DFT results

Crystal & Symmetry & Method & Remark & Energy of mixing from KCl and KF in the Fm-3m structure [meV/atom] \\
\hline
tetragonal K2ClF & No. 123 & LDA & doubtful: it includes the strain energy of another functional's geometry & 124.3 \\